r²SCAN on r²SCAN+rVV10 geometries run on bare α-quartz SiO2(0001), closed by siloxane bridges, Si atom (in C3H9Si; bonded to 3 C, and to O of the surface) of the adsorbed product of the step SiMe3(NMe2) → SiMe3* + NMe2*, coverage 0.70 per nm² (remark: the product may have lower forms) finished: ground-state partial charge on Si from Bader analysis = 2.91 e, q_Bader(Si) with the core hole (hole charge included) = 2.21 e, increase in the adsorbate's Bader electron population with the core hole (an overestimate of the charge transfer) = 0.20